DFT results

orthorhombic Au2Ni2Se5 (#29) | r2SCAN+rVV10 | magnetization M: 0.00 μ_B/atom
Tutton salt Tl2Mn(SO4)2·6H2O | r2SCAN+U+rVV10 (remark: the magnetic order is undecided) | magnetization M: 0.16 μ_B/atom
orthorhombic Cu4O3Zn (#47) | r²SCAN | magnetization M: 0.00 μ_B/atom
hexagonal S2Se4V3 (#187) | r2SCAN+rVV10 (remark: the magnetic order is undecided) | magnetization M: 0.00 μ_B/atom
orthorhombic CaRuSe5Si (#19) | r²SCAN | magnetization M: 0.00 μ_B/atom
Ag2HfSiO5 (P21/c) | r2SCAN+rVV10 | magnetization M: 0.00 μ_B/atom
CuPtSe2 (P-3m1) | r2SCAN+rVV10 | magnetization M: 0.00 μ_B/atom
orthorhombic CoSi2Y (#71) | r²SCAN | magnetization M: 0.00 μ_B/atom
ScMgNi5 (R3m) | r²SCAN (remark: the magnetic order is undecided) | magnetization M: 0.16 μ_B/atom
tetragonal GeNiO6W (#113) | r2SCAN+U (remark: the magnetic order is undecided) | magnetization M: 0.22 μ_B/atom
rhombohedral PaSb (#166) | r2SCAN+rVV10 | magnetization M: 0.00 μ_B/atom
tetragonal Au2Cs2Hg (#139) | r²SCAN | magnetization M: 0.00 μ_B/atom
monoclinic Ge2La2N5V (#15) | r²SCAN | magnetization M: 0.00 μ_B/atom
La3ZrN4 (P2/c) | r²SCAN | magnetization M: 0.00 μ_B/atom
triclinic BaCl2F7 (#1) | r²SCAN | magnetization M: 0.00 μ_B/atom
orthorhombic O5V2 (#62) | r2SCAN+rVV10 | magnetization M: 0.00 μ_B/atom
LiLa4MoRe2O12 (P-1) | HSE06 | magnetization M: 0.15 μ_B/atom
InGaSb4 (P-3m1) | r2SCAN+rVV10 | magnetization M: 0.00 μ_B/atom
orthorhombic CuF5Mg3Sb (#38) | r2SCAN+rVV10 | magnetization M: 0.00 μ_B/atom
BaCu2S2 (Pnma) | r2SCAN+rVV10 | magnetization M: 0.00 μ_B/atom
tetragonal GeSc2Y (#140) | r²SCAN | magnetization M: 0.66 μ_B/atom
HfTi8PbSi2C6 (P-3m1) | r²SCAN | magnetization M: 0.00 μ_B/atom
bixbyite-type O3Ti2 | r2SCANh | magnetization M: 0.40 μ_B/atom
YCrNbO7 (P2/c) | r2SCAN+rVV10 | magnetization M: 0.00 μ_B/atom